Simulation summary

B1 magnesia, vacancy on the Mg sublattice adjacent to Ti replacing Mg (V_{Mg}–Ti_{Mg}), charge -1, spin 1/2, about Cs symmetry, nucleus: Mg with 6 O at 2.09 to 2.12 Å, 3.04 Å from the atom with the most spin, mean of 2 alike
functional: r²SCAN on HSE06 geometries
²⁵Mg quadrupolar coupling constant CQ: -0.97 MHz
Voronoi spin population of the atom: 0.002 electrons